Computed values

According to a learned potential, on slabs that it relaxed and DFT didn't, BaAu2S2 in I41/amd (face: (0 0 1)) has a weighted surface energy ⟨γ⟩ from the Wulff construction (slabs optimised with an ML potential, not with DFT) of 0.57 J/m^2, a relative area of the predominant {hkl} family on the equilibrium crystal shape (ECS), from MLIP-optimized slabs without DFT reoptimization of 58 %, a flatness of the equilibrium crystal shape from slabs relaxed with a machine-learning potential rather than DFT of 1.3, an elongation of the Wulff polyhedron based on surface slabs relaxed by a machine-learned force field instead of DFT of 1, a Wulff particle sphericity Ψ (surface slabs relaxed by a machine-learning force field, not DFT) of 0.91 and a {001} contribution to the surface area of the equilibrium crystal shape (ECS), from slabs optimized with an ML potential rather than DFT of 0.00 %.
At the a learned potential, on slabs that it relaxed and DFT didn't level, CaNbO3 in Pnma shows a weighted surface energy ⟨γ⟩ from the Wulff construction (slabs optimised with an ML potential, not with DFT) of 1.564 J/m^2, a relative area of the predominant {hkl} family on the equilibrium crystal shape (ECS), from MLIP-optimized slabs without DFT reoptimization of 13 %, a flatness of the equilibrium crystal shape from slabs relaxed with a machine-learning potential rather than DFT of 1.03, an elongation of the Wulff polyhedron based on surface slabs relaxed by a machine-learned force field instead of DFT of 1.03 and a Wulff particle sphericity Ψ (surface slabs relaxed by a machine-learning force field, not DFT) of 0.98.
At the a learned potential, on slabs that it relaxed and DFT didn't level, Mn2B3 in Cmcm (face: (0 1 0)) shows a weighted surface energy ⟨γ⟩ from the Wulff construction (slabs optimised with an ML potential, not with DFT) of 2.46 J/m^2, a relative area of the predominant {hkl} family on the equilibrium crystal shape (ECS), from MLIP-optimized slabs without DFT reoptimization of 55 %, a flatness of the equilibrium crystal shape from slabs relaxed with a machine-learning potential rather than DFT of 1.107, an elongation of the Wulff polyhedron based on surface slabs relaxed by a machine-learned force field instead of DFT of 1.05, a Wulff particle sphericity Ψ (surface slabs relaxed by a machine-learning force field, not DFT) of 0.93 and a {010} contribution to the surface area of the equilibrium crystal shape (ECS), from slabs optimized with an ML potential rather than DFT of 4 %.
At the a learned potential, on slabs that it relaxed and DFT didn't level, Hg4MnIn2Te8 in I-4m2 shows a weighted surface energy ⟨γ⟩ from the Wulff construction (slabs optimised with an ML potential, not with DFT) of 0.34 J/m^2, a relative area of the predominant {hkl} family on the equilibrium crystal shape (ECS), from MLIP-optimized slabs without DFT reoptimization of 45 %, a flatness of the equilibrium crystal shape from slabs relaxed with a machine-learning potential rather than DFT of 1.07, an elongation of the Wulff polyhedron based on surface slabs relaxed by a machine-learned force field instead of DFT of 1 and a Wulff particle sphericity Ψ (surface slabs relaxed by a machine-learning force field, not DFT) of 0.92.
According to a learned potential, on slabs that it relaxed and DFT didn't, MgGa2SiN4 in Pmn21 has a weighted surface energy ⟨γ⟩ from the Wulff construction (slabs optimised with an ML potential, not with DFT) of 2.34 J/m^2, a relative area of the predominant {hkl} family on the equilibrium crystal shape (ECS), from MLIP-optimized slabs without DFT reoptimization of 39 %, a flatness of the equilibrium crystal shape from slabs relaxed with a machine-learning potential rather than DFT of 1.04, an elongation of the Wulff polyhedron based on surface slabs relaxed by a machine-learned force field instead of DFT of 1.43 and a Wulff particle sphericity Ψ (surface slabs relaxed by a machine-learning force field, not DFT) of 0.91.
At the a learned potential, on slabs that it relaxed and DFT didn't level, Nd4RuAl in F-43m (face: (1 0 0)) shows a weighted surface energy ⟨γ⟩ from the Wulff construction (slabs optimised with an ML potential, not with DFT) of 1.25 J/m^2, a relative area of the predominant {hkl} family on the equilibrium crystal shape (ECS), from MLIP-optimized slabs without DFT reoptimization of 44 %, a flatness of the equilibrium crystal shape from slabs relaxed with a machine-learning potential rather than DFT of 1, an elongation of the Wulff polyhedron based on surface slabs relaxed by a machine-learned force field instead of DFT of 1, a Wulff particle sphericity Ψ (surface slabs relaxed by a machine-learning force field, not DFT) of 0.99 and a {100} contribution to the surface area of the equilibrium crystal shape (ECS), from slabs optimized with an ML potential rather than DFT of 6.4 %.
According to a learned potential, on slabs that it relaxed and DFT didn't, cryolite-type Na3YF6 has a weighted surface energy ⟨γ⟩ from the Wulff construction (slabs optimised with an ML potential, not with DFT) of 0.44 J/m^2, a relative area of the predominant {hkl} family on the equilibrium crystal shape (ECS), from MLIP-optimized slabs without DFT reoptimization of 21 %, a flatness of the equilibrium crystal shape from slabs relaxed with a machine-learning potential rather than DFT of 1.06, an elongation of the Wulff polyhedron based on surface slabs relaxed by a machine-learned force field instead of DFT of 1.098 and a Wulff particle sphericity Ψ (surface slabs relaxed by a machine-learning force field, not DFT) of 0.95.
According to a learned potential, on slabs that it relaxed and DFT didn't, CaNiGe2O6 in C2/c has a weighted surface energy ⟨γ⟩ from the Wulff construction (slabs optimised with an ML potential, not with DFT) of 1.12 J/m^2, a relative area of the predominant {hkl} family on the equilibrium crystal shape (ECS), from MLIP-optimized slabs without DFT reoptimization of 45 %, a flatness of the equilibrium crystal shape from slabs relaxed with a machine-learning potential rather than DFT of 1.25, an elongation of the Wulff polyhedron based on surface slabs relaxed by a machine-learned force field instead of DFT of 1.028 and a Wulff particle sphericity Ψ (surface slabs relaxed by a machine-learning force field, not DFT) of 0.89.
According to a learned potential, on slabs that it relaxed and DFT didn't, Ti5Co2Zn4 in I4/mmm has a weighted surface energy ⟨γ⟩ from the Wulff construction (slabs optimised with an ML potential, not with DFT) of 1.81 J/m^2, a relative area of the predominant {hkl} family on the equilibrium crystal shape (ECS), from MLIP-optimized slabs without DFT reoptimization of 31 %, a flatness of the equilibrium crystal shape from slabs relaxed with a machine-learning potential rather than DFT of 1.426, an elongation of the Wulff polyhedron based on surface slabs relaxed by a machine-learned force field instead of DFT of 1 and a Wulff particle sphericity Ψ (surface slabs relaxed by a machine-learning force field, not DFT) of 0.91.
According to a learned potential, on slabs that it relaxed and DFT didn't, Ag2InGaTe2Se2 in C2 has a weighted surface energy ⟨γ⟩ from the Wulff construction (slabs optimised with an ML potential, not with DFT) of 0.43 J/m^2, a relative area of the predominant {hkl} family on the equilibrium crystal shape (ECS), from MLIP-optimized slabs without DFT reoptimization of 35 %, a flatness of the equilibrium crystal shape from slabs relaxed with a machine-learning potential rather than DFT of 1.135, an elongation of the Wulff polyhedron based on surface slabs relaxed by a machine-learned force field instead of DFT of 1.14 and a Wulff particle sphericity Ψ (surface slabs relaxed by a machine-learning force field, not DFT) of 0.92.
According to a learned potential, on slabs that it relaxed and DFT didn't, CdRh2O4 in Fd-3m has a weighted surface energy ⟨γ⟩ from the Wulff construction (slabs optimised with an ML potential, not with DFT) of 2.08 J/m^2, a relative area of the predominant {hkl} family on the equilibrium crystal shape (ECS), from MLIP-optimized slabs without DFT reoptimization of 33 %, a flatness of the equilibrium crystal shape from slabs relaxed with a machine-learning potential rather than DFT of 1, an elongation of the Wulff polyhedron based on surface slabs relaxed by a machine-learned force field instead of DFT of 1 and a Wulff particle sphericity Ψ (surface slabs relaxed by a machine-learning force field, not DFT) of 0.97.
According to a learned potential, on slabs that it relaxed and DFT didn't, BaLa5Se8 in I-4 (face: (0 0 1)) has a weighted surface energy ⟨γ⟩ from the Wulff construction (slabs optimised with an ML potential, not with DFT) of 0.82 J/m^2, a relative area of the predominant {hkl} family on the equilibrium crystal shape (ECS), from MLIP-optimized slabs without DFT reoptimization of 14 %, a flatness of the equilibrium crystal shape from slabs relaxed with a machine-learning potential rather than DFT of 1, an elongation of the Wulff polyhedron based on surface slabs relaxed by a machine-learned force field instead of DFT of 1.01, a Wulff particle sphericity Ψ (surface slabs relaxed by a machine-learning force field, not DFT) of 0.98 and a {001} contribution to the surface area of the equilibrium crystal shape (ECS), from slabs optimized with an ML potential rather than DFT of 5.4 %.
According to a learned potential, on slabs that it relaxed and DFT didn't, ThCr2Si2-type ScCo2Si2 has a weighted surface energy ⟨γ⟩ from the Wulff construction (slabs optimised with an ML potential, not with DFT) of 2.34 J/m^2, a relative area of the predominant {hkl} family on the equilibrium crystal shape (ECS), from MLIP-optimized slabs without DFT reoptimization of 33 %, a flatness of the equilibrium crystal shape from slabs relaxed with a machine-learning potential rather than DFT of 1.268, an elongation of the Wulff polyhedron based on surface slabs relaxed by a machine-learned force field instead of DFT of 1 and a Wulff particle sphericity Ψ (surface slabs relaxed by a machine-learning force field, not DFT) of 0.95.
At the a learned potential, on slabs that it relaxed and DFT didn't level, MgB2O4 in Pbcn shows a weighted surface energy ⟨γ⟩ from the Wulff construction (slabs optimised with an ML potential, not with DFT) of 0.73 J/m^2, a relative area of the predominant {hkl} family on the equilibrium crystal shape (ECS), from MLIP-optimized slabs without DFT reoptimization of 43 %, a flatness of the equilibrium crystal shape from slabs relaxed with a machine-learning potential rather than DFT of 1.41, an elongation of the Wulff polyhedron based on surface slabs relaxed by a machine-learned force field instead of DFT of 1.038 and a Wulff particle sphericity Ψ (surface slabs relaxed by a machine-learning force field, not DFT) of 0.86.
According to a learned potential, on slabs that it relaxed and DFT didn't, La4Ir6O19 in I23 has a weighted surface energy ⟨γ⟩ from the Wulff construction (slabs optimised with an ML potential, not with DFT) of 1.615 J/m^2, a relative area of the predominant {hkl} family on the equilibrium crystal shape (ECS), from MLIP-optimized slabs without DFT reoptimization of 46 %, a flatness of the equilibrium crystal shape from slabs relaxed with a machine-learning potential rather than DFT of 1, an elongation of the Wulff polyhedron based on surface slabs relaxed by a machine-learned force field instead of DFT of 1 and a Wulff particle sphericity Ψ (surface slabs relaxed by a machine-learning force field, not DFT) of 0.98.
At the a learned potential, on slabs that it relaxed and DFT didn't level, Er4PdHg in F-43m (face: (1 0 0)) shows a weighted surface energy ⟨γ⟩ from the Wulff construction (slabs optimised with an ML potential, not with DFT) of 1.33 J/m^2, a relative area of the predominant {hkl} family on the equilibrium crystal shape (ECS), from MLIP-optimized slabs without DFT reoptimization of 21 %, a flatness of the equilibrium crystal shape from slabs relaxed with a machine-learning potential rather than DFT of 1, an elongation of the Wulff polyhedron based on surface slabs relaxed by a machine-learned force field instead of DFT of 1, a Wulff particle sphericity Ψ (surface slabs relaxed by a machine-learning force field, not DFT) of 0.99 and a {100} contribution to the surface area of the equilibrium crystal shape (ECS), from slabs optimized with an ML potential rather than DFT of 1 %.